First-principles data

We ran DFT (PBEsol) on RuRh<sub>3</sub>(0001) surface (P6<sub>3</sub>/mmc) (4.3 Å thick) and found that its surface energy is 2.51 J/m2.
When Y<sub>4</sub>ZnGa<sub>3</sub>(100) surface (Imm2) (4.0 Å thick) is calculated with PET-OMAD-S (machine-learned potential), the surface energy is 1.19 J/m2.
We ran hybrid DFT (HSE06) on V<sub>4</sub>C<sub>3</sub>(10-11) surface (R-3m) (10.0 Å thick) (remark: doubtful: it includes the strain energy of another functional's geometry) and found that its surface energy is 3.63 J/m2.
We ran EAM (force field) on PtAg<sub>2</sub>Cu<sub>4</sub>(11-20) surface (R3m) (4.1 Å thick) and found that its surface energy is 1.71 J/m2.